Computed values

r²SCAN+rVV10 predicts that one manganese atom on a free-standing graphene sheet with a double-vacancy defect (remark: not checked against measurements; leaving the opening costs more) has a through-plane migration barrier across the sheet from the landing site of 0.26 eV.